When Sc2Fe3Ru in #166 is calculated with r²SCAN, the electronic density of states at the Fermi level N(EF) is 0.51 per eV per atom.
We ran r²SCAN on Sr2Au4SnGe3 in #115 and found that its electronic density of states at the Fermi level N(EF) is 0.35 per eV per atom.
When La4Y11S22 in #12 is calculated with r²SCAN, the electronic density of states at the Fermi level N(EF) is 0.073 per eV per atom.
We ran r²SCAN on Au11Bi3 in Immm and found that its electronic density of states at the Fermi level N(EF) is 0.27 per eV per atom.